DFT-HSE06 run on La2YSn (space group P4/mmm) finished: formation energy per atom = -0.50 eV atom⁻¹